At the DFT (r2SCAN) level, AsSc₄Te₃ in Cmmm shows a density of states within about 0.2 eV of the Fermi energy of 0.560 states/eV per atom.

At the MS-PBEl level, Co₂IrSi₅Ti in P3m1 ((0001) plane strained biaxially by -1%) shows a density of states within about 0.2 eV of the Fermi energy of 0.507 states/eV per atom, a total energy per atom referenced to zero strain of 2.459 meV per atom and an average of the two in-plane principal stresses (tension taken as positive) of -2.364 GPa.

At the DFT (r2SCAN) level, CoMoW₂ in R3̄m shows an average volume per atom of 15 Å³ per atom.

At the optB88-vdW level, Ge₁₁Pb in C222 shows a density of states within about 0.4 eV of the Fermi energy of 0.068 states/eV per atom.

At the HSEsol level, 3R-NbS₂ in R3m shows a calculated band-gap energy of 0.0 eV. Experimentally, NbS2 (phase not stated) has a band gap of 0 eV (a metal, no gap).

At the HSE06@PBE level, a two-dimensional (2D) nanosheet of GeSb₂Te₄ (remark: doubtful: the k-points may have missed a band edge, or a crossing of bands) shows a calculated band-gap energy of 0.7 eV.

At the rev-vdW-DF2 level, nitronium nitrate (N2O5) in P63/mmc (at 2 GPa) shows an effective mass of electrons of 8.56 mₑ.

According to HSE06@PBE, S₂SeTeZn₄ in P3m1 ([0001] axis strained uniaxially by +2%) has a calculated direct band gap of 0.945 eV.

According to hybrid DFT (HSE06), Ga₃Ni in P4₂/mnm has a density of states within about 0.4 eV of the Fermi energy of 0.337 states/eV per atom.

According to PET-OMat-S (machine-learned potential), CoCu in R3̄m has an average volume per atom of 11 Å³ per atom.

At the hybrid DFT (HSE06) level, SrCoCuZn in R3m shows an average volume per atom of 22 Å³ per atom.

At the HISS level, NaCP in Cm (at 0.5 GPa) shows a calculated band-gap energy of 3.3 eV.